Simulation summary

Calculations on ordered Cd₀.₂Zn₀.₈S (R3m, #160) (uniaxially strained by +2% along [0001]) with GGA-PBEsol yield an electron effective mass of 0.16 m_e. Calculations on K₆Si₂O₇ (P2₁/c, #14) (biaxial ε∥ = +4.5%, (100) plane) with GGA-PBE yield an electron effective mass of 0.47 m_e. Calculations on Ta2O5 (Cm) (+4.5% uniaxial strain along [001], other dimensions held) with GGA-PBEsol yield an electron effective mass of 2.25 m_e. Calculations on AuI (P42/ncm) with DFT-LDA yield an electron effective mass of 0.48 m_e. With DFT-LDA, we obtain for Hf2SSe3 (P3m1) (+2.4% uniaxial strain along [11-20], other dimensions held) (remark: doubtful: the gap is so narrow that the bands may be inverted) an electron effective mass of 0.45 m_e. With GGA-PBE, we obtain for PbZn₃S₄ (R3m, #160) an electron effective mass of 0.66 m_e. Calculations on In₅AlP₆ (P4̄m2, #115) with WC yield an electron effective mass of 0.08 m_e. Experiment gives unstrained PbS (halite, Fm-3m) an electron mass of 0.16 m_e (density-of-states). With GGA-PBE, we obtain for galena (lead monosulfide) (uniaxially strained by +2.4% along [001]) an electron effective mass of 0.13 m_e. With GGA-PBE, we obtain for SbNiO₃ (R3, #146) (remark: doubtful) an electron effective mass of 2.87 m_e. With vdW-DF, we obtain for ScInAlGaO₆ (R3, #146) (biaxial ε∥ = -2.25%, (0001) plane) an electron effective mass of 0.37 m_e. Calculations on CsAuSe (Cmcm, #63) (+2.25% equibiaxial strain in (001), other strain components zero) with GGA-PBEsol yield an electron effective mass of 0.36 m_e. Calculations on Sr2InTaN4 (C2/m) with GGA-PBE yield an electron effective mass of 0.32 m_e. With DFT-LDA, we obtain for Sc2InN3 (P-3m1) (+2% uniaxial strain along [0001], other dimensions held) an electron effective mass of 0.50 m_e. With PBE+D3(BJ), we obtain for Cs2Pb2Cl3Br3 (P-4m2) (at 1 GPa) an electron effective mass of 0.22 m_e. Calculations on SnSiO4 (F-43m) with rSCAN yield an electron effective mass of 0.50 m_e. Calculations on Pb₂BiTaO₆ (Pmm2, #25) with GGA-PBE yield an electron effective mass of 0.56 m_e.